DFT results

We ran GGA-PBEsol on Cs2SnCl3Br in I4mm and found that its calculated VBM–CBM gap is 1.33 eV. When Pd3Al in I4/mmm is calculated with SCAN, the calculated VBM–CBM gap is 0.00 eV. When CN in Pnnm (-4.5% biaxial strain in the (010) plane, other dimensions held) is calculated with HSE, the calculated VBM–CBM gap is 5.84 eV. When Sr6Ag3AlSn2 in C2 (+1% uniaxial strain along [001]) is calculated with GGA-PBEsol, the calculated VBM–CBM gap is 0.00 eV. We ran DD-r²SCANH on Ba2SrIn4O9 in R32 and found that its calculated VBM–CBM gap is 4.07 eV. We ran HISS on PdS2F in C2221 and found that its calculated VBM–CBM gap is 0.00 eV. When NaAg2BiBr4Cl2 in P1 is calculated with rVV10, the calculated VBM–CBM gap is 2.11 eV. When tetragonal scheelite bismuth vanadate (+1.5% biaxial strain in the (110) plane) is calculated with HSE, the calculated VBM–CBM gap is 3.39 eV. When In2Te in Cmcm is calculated with r²SCAN+SOC, the calculated VBM–CBM gap is 0.00 eV. We ran DD-RSH-CAM on Al2Te3 in P3m1 and found that its calculated VBM–CBM gap is 1.16 eV. In the lab, Al2Te3 (phase not stated) shows a band gap of 2.4 eV. We ran r²SCAN on InAl7As5P3 in R3m and found that its calculated VBM–CBM gap is 1.05 eV. We ran GGA-PBEsol on Mg2SeTe in I-42d and found that its calculated VBM–CBM gap is 2.25 eV. We ran HSE on Ge2S3 in R-3 (+1% uniaxial strain along [0001]) and found that its calculated VBM–CBM gap is 0.87 eV. When SrSb2SnO6 in R3 (+1.5% uniaxial strain along [0001]) is calculated with r²SCAN (remark: doubtful), the calculated VBM–CBM gap is 3.66 eV. When Cu2CdGeSe2S2 in P1 is calculated with GW (G₀W₀@r²SCAN), the calculated VBM–CBM gap is 0.76 eV. When In3Ga2AlP6 in C222 (on the lattice of In3Ga2AlAs6) is calculated with GGA-PBEsol, the calculated VBM–CBM gap is 0.50 eV. We ran HSEsol on Nb10FeCo in I4/mmm and found that its calculated VBM–CBM gap is 0.00 eV. We ran HSE on La2NiGa in P4/mmm and found that its calculated VBM–CBM gap is 0.00 eV. We ran r²SCAN+D4 on RbNaBe2P2 in P4mm and found that its calculated VBM–CBM gap is 1.21 eV. We ran HSE on CaF2 in Fm-3m and found that its calculated VBM–CBM gap is 9.44 eV. Experiment gives CaF2 (Fm-3m) a band gap of 12.5 eV. When Rh2Zr3Cd in Fmmm (on the lattice of Rh2CdIn3) is calculated with mBEEF, the calculated VBM–CBM gap is 0.00 eV. When alpha-lanthanum dicarbide is calculated with HSE, the calculated VBM–CBM gap is 0.00 eV. Measurements on LaC2 (I4/mmm) find a band gap of 0 eV (tI6 (CaC2 type), a metal, no gap). We ran r²SCAN on CsCl-type TiCo (+4.5% shear strain between [001] and [110]) and found that its calculated VBM–CBM gap is 0.00 eV. In the lab, unstrained TiCo (Pm-3m) shows a band gap of 0 eV (a metal, no gap). When ruthenium monoboride (RuB) in P-6m2 (+1.2% biaxial strain in the (11-20) plane) is calculated with HSE, the calculated VBM–CBM gap is 0.00 eV.